r²SCAN+rVV10 predicts that a Sb atom (in C4H10O2Sb; bonded to 2 O, and to Si of the surface) of the adsorbed product of the step Si-H* + Sb(OEt)3 → Si-Sb(OEt)2* + EtOH on Si(100)-(2×1):H with H–Si–Si–H dimers (coverage 0.85 per nm²) (remark: the product may have lower forms) has a shortest bond length Sb-O of 1.97 Å, a longest bond length Sb-O of 1.98 Å, a bond length Sb-Si (to the surface) of 2.62 Å and a height above the adsorbate-free surface's top heavy atom of 2.3 Å.